Simulation summary

[HSE06 + spin-orbit coupling] MgP4 in P21/c: intrinsic Seebeck coefficient at 600 K = -55 uV/K
[r2SCAN + spin-orbit coupling] Li2UO4 in Pnma: intrinsic Seebeck coefficient at 900 K = 967 uV/K
[r2SCAN + spin-orbit coupling] RbNdTe2 in R-3m: intrinsic Seebeck coefficient along the a axis at 600 K = 66 uV/K, intrinsic S_cc(600 K) = -747 uV/K
[r2SCAN + spin-orbit coupling] Ge2TeS in P21/m (remark: The undoped crystal's own electrons and holes change the coefficient by 10 μV/K or more up to 10¹⁸ per cm³ at 600 K and up to 10¹⁹ at 900 K, and the second set's often at heavier doping and lower temperature too. Those values hang on the gap, and on giving electrons and holes the same relaxation time. r2SCAN usually makes a gap too narrow. HSE06 gives these bands a gap of 0.83 eV): Seebeck coeff. (intrinsic, 3rd most conductive direction, 600 K) = 122 uV/K, Seebeck coeff. (intrinsic, 3rd most conductive direction, 900 K) = -28 uV/K
[HSE06 + spin-orbit coupling] SrLa4ON4 in I4/m: intrinsic Seebeck coefficient at 600 K = -422 uV/K, intrinsic Seebeck coefficient at 900 K = -341 uV/K
[HSE06 + spin-orbit coupling] tsumoite (BiTe): intrinsic Seebeck coefficient at 600 K = 5 uV/K, intrinsic Seebeck coefficient at 900 K = -34 uV/K
[r2SCAN + spin-orbit coupling] Ru4Al3B2 in P4/mmm (remark: The undoped crystal's own electrons and holes change the coefficient by 10 μV/K or more up to 10²¹ per cm³ at 300 K, up to 10²¹ at 600 K and up to 10²¹ at 900 K, and the second set's often at heavier doping and lower temperature too. Those values hang on the overlap, and on giving electrons and holes the same relaxation time. r2SCAN can close a real gap. HSE06 gives these bands no gap): intrinsic Seebeck coefficient along the a axis at 300 K = -1 uV/K, intrinsic Seebeck coefficient along the a axis at 600 K = 6 uV/K, intrinsic Seebeck coefficient along the a axis at 900 K = 12 uV/K
[HSE06 + spin-orbit coupling] Ge7Si25 in P1: intrinsic Seebeck coefficient at 900 K = -30 uV/K
[r2SCAN + spin-orbit coupling] InS in P-6m2: intrinsic Seebeck coefficient along the a axis at 600 K = -894 uV/K, intrinsic S_cc(600 K) = 33 uV/K, intrinsic S_cc(900 K) = 33 uV/K
[r2SCAN + spin-orbit coupling] YAl3C3 in P63/mmc (remark: The undoped crystal's own electrons and holes change the coefficient by 10 μV/K or more up to 10¹⁸ per cm³ at 300 K, up to 10¹⁹ at 600 K and up to 10²⁰ at 900 K, and the second set's often at heavier doping and lower temperature too. Those values, of which some even have their sign reversed, hang on the gap, and on giving electrons and holes the same relaxation time. r2SCAN usually makes a gap too narrow. HSE06 gives these bands a gap of 0.60 eV): intrinsic S_cc(900 K) = 137 uV/K
[r2SCAN + spin-orbit coupling] YPtAs in P63/mmc (remark: The undoped crystal's own electrons and holes change the coefficient by 10 μV/K or more up to 10²¹ per cm³ at 300 K, up to 10²¹ at 600 K and up to 10²¹ at 900 K, and the second set's often at heavier doping and lower temperature too. Those values, of which some even have their sign reversed, hang on the overlap, and on giving electrons and holes the same relaxation time. r2SCAN can close a real gap): intrinsic Seebeck coefficient at 300 K = -7 uV/K
[r2SCAN + spin-orbit coupling] Ba2Ca2BiSbS in I4mm (remark: The undoped crystal's own electrons and holes change the coefficient by 10 μV/K or more up to 10¹⁸ per cm³ at 600 K and up to 10¹⁹ at 900 K, and the second set's often at heavier doping and lower temperature too. Those values hang on the gap, and on giving electrons and holes the same relaxation time. r2SCAN usually makes a gap too narrow. HSE06 gives these bands a gap of 0.56 eV): intrinsic Seebeck coefficient at 300 K = -3 uV/K
[r2SCAN + spin-orbit coupling] LaAuSb2 in P4/nmm (remark: The undoped crystal's own electrons and holes change the coefficient by 10 μV/K or more up to 10²¹ per cm³ at 300 K, up to 10²¹ at 600 K and up to 10²¹ at 900 K, and the second set's often at heavier doping and lower temperature too. Those values, of which some even have their sign reversed, hang on the overlap, and on giving electrons and holes the same relaxation time. r2SCAN can close a real gap. HSE06 gives these bands no gap): intrinsic Seebeck coefficient at 300 K = -12 uV/K, intrinsic Seebeck coefficient at 600 K = -20 uV/K
[HSE06 + spin-orbit coupling] As8Te9 in R-3m: intrinsic S_cc(300 K) = -86 uV/K, intrinsic S_cc(600 K) = -45 uV/K
[HSE06 + spin-orbit coupling] AgCuZrTe3 in C2/m: undoped thermopower at 900 K with ∇T along the direction of best electrical conduction = 8 uV/K
[HSE06 + spin-orbit coupling] BaAsS2 in P21/c: undoped thermopower at 900 K with ∇T along the direction of best electrical conduction = -23 uV/K, thermopower S at 900 K (undoped, direction of second-highest electrical conductivity) = -810 uV/K, Seebeck coeff. (intrinsic, 3rd most conductive direction, 900 K) = -809 uV/K